Crystal & Space group & Case & Theory & Remark & Result \\
\hline
Ta$_2$O$_5$ & Cmmm, no. 65 & uniaxial strain ε = -1% along [010] & PET-OMAD-S (machine-learned potential) & - & energy relative to the unstrained cell 1.070 meV/atom; uniaxial stress, positive in tension -2.503 GPa \\
Mg2CdZn2Te5 & Imm2 & +1.5% biaxial strain in the (010) plane & DFT (r2SCAN) & - & energy relative to the unstrained cell 3.423 meV/atom; mean in-plane stress, positive in tension 1.136 GPa \\
Ga$_2$PAs & P3m1, no. 156 & (0001)-plane biaxial strain: +1.6% & MACE-MPA-0+D3(BJ) (machine-learned potential) & - & energy relative to the unstrained cell 5.789 meV/atom; mean in-plane stress, positive in tension 2.622 GPa \\
Zn$_2$CdMgO$_4$ & Pm, no. 6 & (001)-plane biaxial strain: +1.6% & SevenNet-l3i5 (machine-learned potential) & - & energy relative to the unstrained cell 3.122 meV/atom; mean in-plane stress, positive in tension 2.335 GPa \\
Cu$_7$InO$_4$ & C2/m, no. 12 & (001)-plane biaxial strain: +2.25% & DFT (r2SCAN) & - & energy relative to the unstrained cell 1.875 meV/atom; mean in-plane stress, positive in tension 0.983 GPa \\
Al$_4$CoIr & Cmmm, no. 65 & uniaxial strain ε = +1.5% along [100] & MACE-MPA-0 (machine-learned potential) & - & energy relative to the unstrained cell 3.148 meV/atom; uniaxial stress, positive in tension 4.160 GPa \\
Zr$_3$SiO$_8$ & P$\bar{4}$3m, no. 215 & uniaxial strain ε = +1.2% along [110] & PET-OMat-S+D3(BJ) (machine-learned potential) & - & energy relative to the unstrained cell 1.100 meV/atom; uniaxial stress, positive in tension 2.799 GPa \\
Ni$_8$CoFe$_2$Mn & Pmm2, no. 25 & (010)-plane biaxial strain: +1.6% & MEAM (force field) & - & energy relative to the unstrained cell 4.482 meV/atom; mean in-plane stress, positive in tension 3.901 GPa \\
ZnSr$_2$N$_2$ & I4/mmm, no. 139 & (100)-plane biaxial strain: -1% & PET-OMAD-S+D3(BJ) (machine-learned potential) & - & energy relative to the unstrained cell 1.838 meV/atom; mean in-plane stress, positive in tension -1.734 GPa \\
C15 Ni$_2$La & Fd$\bar{3}$m, no. 227 & (110)-plane biaxial strain: +0.5% & PET-OMat-S (machine-learned potential) & - & energy relative to the unstrained cell 0.322 meV/atom; mean in-plane stress, positive in tension 0.619 GPa \\
AlGa$_3$As$_3$Sb & P3m1, no. 156 & (10$\bar{1}$0)-plane biaxial strain: +2.4% & DFT-PBEsol & - & energy relative to the unstrained cell 10.29 meV/atom; mean in-plane stress, positive in tension 2.915 GPa \\
stannite-type SnZnCu$_2$S$_4$ & - & biaxially strained by +2.4% in the (100) plane, cell otherwise fixed & DFT-PBE & - & energy relative to the unstrained cell 10.07 meV/atom \\
Na$_3$OI & Pm$\bar{3}$m, no. 221 & biaxially strained by +2.4% in the (001) plane, cell otherwise fixed & SevenNet-0 (machine-learned potential) & - & energy relative to the unstrained cell 5.730 meV/atom; mean in-plane stress, positive in tension 1.684 GPa \\
AgP$_2$ & P2$_1$/c, no. 14 & (001)-plane biaxial strain: +2% & PET-MAD-S 1.6 (machine-learned potential) & - & energy relative to the unstrained cell 4.218 meV/atom; mean in-plane stress, positive in tension 1.740 GPa \\
cubic CdTe & - & uniaxial [001] strain of +1.6%, laterally clamped & DFT (r2SCAN) & - & energy relative to the unstrained cell 1.443 meV/atom; uniaxial stress, positive in tension 0.812 GPa \\
ZrPbO$_3$ & Amm2, no. 38 & (100)-plane biaxial strain: -1.5% & DFT-PBE & - & energy relative to the unstrained cell 5.322 meV/atom; mean in-plane stress, positive in tension -3.907 GPa \\
cubic CsSnI3 & Pm-3m & -2.4% biaxial strain in the (111) plane & DFT-PBE & doubtful & energy relative to the unstrained cell 3.506 meV/atom \\
AuLiF$_6$ & R$\bar{3}$, no. 148 & (0001)-plane biaxial strain: +0.8% & DFT (LDA) & - & energy relative to the unstrained cell 0.288 meV/atom; mean in-plane stress, positive in tension 0.523 GPa \\
Ga$_8$CoY$_2$ & P4/mmm, no. 123 & uniaxial strain ε = -2% along [001] & MACE-MPA-0 (machine-learned potential) & - & energy relative to the unstrained cell 2.570 meV/atom; uniaxial stress, positive in tension -2.276 GPa \\
CdMgCl4 & - & 2D sheet, +3.2% in-plane biaxial strain & PET-MAD-S 1.6+D3(BJ) (machine-learned potential) & - & energy relative to the unstrained cell 11.26 meV/atom; mean in-plane stress, positive in tension 1.312 N/m \\
Zn5S3SeTe & Imm2 & -1.5% biaxial strain in the (001) plane, other dimensions held & LAK & - & energy relative to the unstrained cell 5.397 meV/atom; mean in-plane stress, positive in tension -2.400 GPa \\
Co$_7$Zr$_4$Ge$_6$ & Im$\bar{3}$m, no. 229 & uniaxial strain ε = -3% along [001] & MACE-MPA-0 (machine-learned potential) & - & energy relative to the unstrained cell 8.850 meV/atom; uniaxial stress, positive in tension -6.456 GPa \\
AlF3 & Pm-3m & -2% biaxial strain in the (001) plane & DFT (r2SCAN) & - & energy relative to the unstrained cell 12.29 meV/atom; mean in-plane stress, positive in tension -8.173 GPa \\
TiVO4 & I-4m2 & +1.5% biaxial strain in the (001) plane, other dimensions held & MACE-MPA-0 (machine-learned potential) & - & energy relative to the unstrained cell 6.231 meV/atom; mean in-plane stress, positive in tension 5.442 GPa \\